1. At3Cu2 (space group Imm2, No. 44): r2SCAN+rVV10 Cu 3d orbital occupancy per atom 9.8, mean energy of the filled copper 3d states measured from the Fermi level -1.90 eV, At 6p orbital occupancy per atom 5.3, mean energy of the filled astatine 6p states measured from the Fermi level -2.59 eV
2. FO4TeY (space group C2/m, No. 12): r2SCAN Y 4d orbital occupancy per atom 1.0, occupied Y 4d band center relative to the valence band maximum -2.44 eV, Te 5s orbital occupancy per atom 0.6, occupied Te 5s band center relative to the valence band maximum -7.92 eV, Te 5p orbital occupancy per atom 1.3, occupied Te 5p band center relative to the valence band maximum -3.93 eV
3. C17H16ClCuN3O2 (space group P21, No. 4): r2SCAN+rVV10 N 2p orbital occupancy per atom 3.6, occupied N 2p band center relative to the valence band maximum -5.88 eV, H 1s orbital occupancy per atom 0.6, occupied H 1s band center relative to the valence band maximum -6.21 eV, Cu 3d orbital occupancy per atom 9.3, occupied Cu 3d band center relative to the valence band maximum -2.28 eV
4. Ag2SbTe (space group Amm2, No. 38): r2SCAN Te 5s orbital occupancy per atom 1.9, mean energy of the filled tellurium 5s states measured from the Fermi level -11.51 eV, Te 5p orbital occupancy per atom 4.4, mean energy of the filled tellurium 5p states measured from the Fermi level -3.18 eV
5. CsThSe2Cl (space group P21/m): r2SCAN+rVV10 Cs 5p orbital occupancy per atom 6.0, occupied Cs 5p band center relative to the valence band maximum -7.34 eV, Th 6d orbital occupancy per atom 2.2, Th 5f orbital occupancy per atom 0.6, occupied Th 5f band center relative to the valence band maximum -0.87 eV, Se 4p orbital occupancy per atom 4.7
6. Mn3O24P6Sn (space group P1, No. 1): r2SCAN+U P 3p orbital occupancy per atom 1.0, occupied P 3p band center relative to the valence band maximum -5.00 eV, O 2p orbital occupancy per atom 5.0, occupied O 2p band center relative to the valence band maximum -2.80 eV
7. C36H30Cl6Te3 (space group R-3): r2SCAN+rVV10 Cl 3p orbital occupancy per atom 5.5, occupied Cl 3p band center relative to the valence band maximum -1.64 eV
8. AuBaGe2Zn (space group I-4m2, No. 119): r2SCAN Ge 4s orbital occupancy per atom 1.7, mean energy of the filled germanium 4s states measured from the Fermi level -8.47 eV, Ge 4p orbital occupancy per atom 3.5, mean energy of the filled germanium 4p states measured from the Fermi level -2.85 eV
9. ordered V2Sn0.5Ge0.5N (space group P-6m2, No. 187): r2SCAN V 3d orbital occupancy per atom 3.8, mean energy of the filled vanadium 3d states measured from the Fermi level -2.49 eV, Sn 5s orbital occupancy per atom 1.4, mean energy of the filled tin 5s states measured from the Fermi level -8.08 eV, Sn 5p orbital occupancy per atom 2.8, mean energy of the filled tin 5p states measured from the Fermi level -4.12 eV
10. C9H14N2O7 (space group P21, No. 4): r2SCAN+rVV10 C 2p orbital occupancy per atom 2.5, occupied C 2p band center relative to the valence band maximum -5.31 eV, H 1s orbital occupancy per atom 0.6, occupied H 1s band center relative to the valence band maximum -5.78 eV, O 2p orbital occupancy per atom 4.7, occupied O 2p band center relative to the valence band maximum -3.46 eV
11. FePt6W (space group C2/m, No. 12): r2SCAN W 5d orbital occupancy per atom 4.8, mean energy of the filled tungsten 5d states measured from the Fermi level -3.82 eV, Fe 3d orbital occupancy per atom 6.4, mean energy of the filled iron 3d states measured from the Fermi level -4.01 eV, Pt 5d orbital occupancy per atom 8.9, mean energy of the filled platinum 5d states measured from the Fermi level -3.81 eV
12. FeGe2In3Y3 (space group P-62m, No. 189): r2SCAN Y 4d orbital occupancy per atom 2.1, mean energy of the filled yttrium 4d states measured from the Fermi level -2.38 eV, Fe 3d orbital occupancy per atom 6.8, mean energy of the filled iron 3d states measured from the Fermi level -2.02 eV, In 5s orbital occupancy per atom 1.1, mean energy of the filled indium 5s states measured from the Fermi level -6.13 eV
13. Ge5SbTe7 (space group Cm, No. 8): r2SCAN+rVV10 Ge 4s orbital occupancy per atom 1.8, mean energy of the filled germanium 4s states measured from the Fermi level -7.42 eV, Ge 4p orbital occupancy per atom 2.3, Sb 5s orbital occupancy per atom 1.9, mean energy of the filled antimony 5s states measured from the Fermi level -9.06 eV, Sb 5p orbital occupancy per atom 2.8
14. Ti6MnBi2 (space group P-62m): r2SCAN Ti 3d orbital occupancy per atom 3.0, mean energy of the filled titanium 3d states measured from the Fermi level -1.46 eV, Mn 3d orbital occupancy per atom 5.8, mean energy of the filled manganese 3d states measured from the Fermi level -2.48 eV, Bi 6s orbital occupancy per atom 1.6, mean energy of the filled bismuth 6s states measured from the Fermi level -11.98 eV
15. C14H10F2O4S2 (space group P-1, No. 2): r2SCAN+rVV10 S 3p orbital occupancy per atom 3.7, occupied S 3p band center relative to the valence band maximum -4.29 eV, F 2p orbital occupancy per atom 5.1, occupied F 2p band center relative to the valence band maximum -7.27 eV
16. Al2SiTi (space group I4/mmm, No. 139): r2SCAN Ti 3d orbital occupancy per atom 3.2, mean energy of the filled titanium 3d states measured from the Fermi level -2.20 eV, Al 3p orbital occupancy per atom 2.2, mean energy of the filled aluminum 3p states measured from the Fermi level -4.50 eV, Si 3p orbital occupancy per atom 2.7, mean energy of the filled silicon 3p states measured from the Fermi level -4.35 eV
17. CaGa2Ni3 (space group P6/mmm, No. 191): r2SCAN Ni 3d orbital occupancy per atom 8.9, mean energy of the filled nickel 3d states measured from the Fermi level -1.83 eV, Ga 4s orbital occupancy per atom 1.3, mean energy of the filled gallium 4s states measured from the Fermi level -6.99 eV, Ga 4p orbital occupancy per atom 2.6, mean energy of the filled gallium 4p states measured from the Fermi level -3.38 eV
18. BaMnSe4Sn2 (space group Cmcm, No. 63): r2SCAN+rVV10 Ba 5p orbital occupancy per atom 6.0, occupied Ba 5p band center relative to the valence band maximum -13.99 eV, Mn 3d orbital occupancy per atom 5.4, occupied Mn 3d band center relative to the valence band maximum -3.90 eV, Sn 5s orbital occupancy per atom 1.9, occupied Sn 5s band center relative to the valence band maximum -6.24 eV
19. Hf6CoCu (space group I4/mmm): r2SCAN Hf 5d orbital occupancy per atom 3.1, mean energy of the filled hafnium 5d states measured from the Fermi level -1.71 eV, Co 3d orbital occupancy per atom 7.8, mean energy of the filled cobalt 3d states measured from the Fermi level -2.36 eV, Cu 3d orbital occupancy per atom 9.6, mean energy of the filled copper 3d states measured from the Fermi level -3.63 eV
20. Cu14IrNi (space group Amm2, No. 38): r2SCAN Ni 3d orbital occupancy per atom 8.9, mean energy of the filled nickel 3d states measured from the Fermi level -1.56 eV, Ir 5d orbital occupancy per atom 8.3, mean energy of the filled iridium 5d states measured from the Fermi level -2.88 eV, Cu 3d orbital occupancy per atom 9.8, mean energy of the filled copper 3d states measured from the Fermi level -2.97 eV
21. ordered In0.5Ga0.5AlO3 (space group C2/c, No. 15): r2SCAN In 5s orbital occupancy per atom 0.6, occupied In 5s band center relative to the valence band maximum -5.17 eV, In 5p orbital occupancy per atom 0.7, occupied In 5p band center relative to the valence band maximum -3.44 eV, Ga 4s orbital occupancy per atom 0.5, occupied Ga 4s band center relative to the valence band maximum -5.81 eV
22. Ti2W3As4 (space group Cm): r2SCAN Ti 3d orbital occupancy per atom 3.0, mean energy of the filled titanium 3d states measured from the Fermi level -2.06 eV, W 5d orbital occupancy per atom 5.2, mean energy of the filled tungsten 5d states measured from the Fermi level -2.94 eV, As 4s orbital occupancy per atom 1.6, mean energy of the filled arsenic 4s states measured from the Fermi level -11.83 eV
23. Hf2ON2 (space group C2/c): r2SCAN Hf 5d orbital occupancy per atom 1.9, occupied Hf 5d band center relative to the valence band maximum -3.29 eV, O 2p orbital occupancy per atom 5.0, occupied O 2p band center relative to the valence band maximum -3.93 eV, N 2p orbital occupancy per atom 4.2, occupied N 2p band center relative to the valence band maximum -2.08 eV
24. N2SrZr (space group I-42d, No. 122): r2SCAN Zr 4d orbital occupancy per atom 2.4, occupied Zr 4d band center relative to the valence band maximum -2.07 eV, N 2p orbital occupancy per atom 4.4, occupied N 2p band center relative to the valence band maximum -1.44 eV
25. C15H11CrNO3 (space group P-1): r2SCAN+rVV10 C 2p orbital occupancy per atom 2.7, occupied C 2p band center relative to the valence band maximum -5.52 eV, O 2p orbital occupancy per atom 4.5, occupied O 2p band center relative to the valence band maximum -5.97 eV
26. BaCuGa3 (space group Cmcm): r2SCAN Ga 4p orbital occupancy per atom 2.3, mean energy of the filled gallium 4p states measured from the Fermi level -2.77 eV
27. AgNb3Se6 (space group P63/mcm, No. 193): r2SCAN Ag 4d orbital occupancy per atom 9.8, mean energy of the filled silver 4d states measured from the Fermi level -3.96 eV, Nb 4d orbital occupancy per atom 4.1, mean energy of the filled niobium 4d states measured from the Fermi level -2.71 eV, Se 4p orbital occupancy per atom 4.4, mean energy of the filled selenium 4p states measured from the Fermi level -3.26 eV
28. ordered Ba0.5Sr0.5Pd2In (space group P-6m2, No. 187): r2SCAN In 5p orbital occupancy per atom 2.3, mean energy of the filled indium 5p states measured from the Fermi level -2.51 eV
29. MgN6Sc3Zr2 (space group C2/m, No. 12): r2SCAN Sc 3d orbital occupancy per atom 1.5, mean energy of the filled scandium 3d states measured from the Fermi level -3.93 eV, Zr 4d orbital occupancy per atom 2.2, mean energy of the filled zirconium 4d states measured from the Fermi level -4.52 eV, N 2p orbital occupancy per atom 4.3, mean energy of the filled nitrogen 2p states measured from the Fermi level -4.07 eV
30. Hg3CdTe4 (space group P-43m): r2SCAN+rVV10 Hg 5d orbital occupancy per atom 10, mean energy of the filled mercury 5d states measured from the Fermi level -6.95 eV, Cd 4d orbital occupancy per atom 10, mean energy of the filled cadmium 4d states measured from the Fermi level -8.63 eV, Te 5s orbital occupancy per atom 1.9, mean energy of the filled tellurium 5s states measured from the Fermi level -11.23 eV
31. AgCuO8Pu2 (space group P-1, No. 2): r2SCAN+U Pu 5f orbital occupancy per atom 4.7, occupied Pu 5f band center relative to the valence band maximum -2.50 eV, O 2p orbital occupancy per atom 4.6, occupied O 2p band center relative to the valence band maximum -3.47 eV
32. Ba2Pt3AgSb4 (space group P-4m2): r2SCAN+rVV10 Ba 5p orbital occupancy per atom 6.0, mean energy of the filled barium 5p states measured from the Fermi level -13.45 eV, Pt 5d orbital occupancy per atom 9.2, mean energy of the filled platinum 5d states measured from the Fermi level -3.38 eV, Ag 4d orbital occupancy per atom 9.8, mean energy of the filled silver 4d states measured from the Fermi level -5.13 eV